{"formula": "C54 titanium digermanide(010) slab", "sg": "Fddd", "case": "10.7 Å slab", "xc": "r²SCAN+rVV10", "remark": "doubtful: it includes the strain energy of another functional's geometry", "surface formation energy [J/m²]": 1.55}